We ran r2SCAN+D3 on NbCI in Pmmn and found that its density ρ is 5.59 g/cm3 and its density of states at the Fermi level is 0.01 per eV per atom.
When BaGdF5 in C2/c is calculated with PBE, the heat of formation is -3.93 eV per atom.
We ran r2SCAN on Hf2Nb3Co5 in R-3m and found that its density ρ is 10.22 g/cm3, its E_compound − E_competing phases is 21 meV/atom, its cohesive energy per atom is 5.79 eV per atom and its density of states at the Fermi level is 0.52 per eV per atom.
In the lab, Pd2MnIn (Fm-3m) shows an ordered moment of 4.3 μB (cubic, for Mn, 4.2 K). When Pd2MnIn in Fm-3m is calculated with r2SCAN, the largest atom-resolved magnetic moment is 4.22 μB, the μ_0M_s is 0.80 T and the absolute value of the spin polarization at EF is 18 %.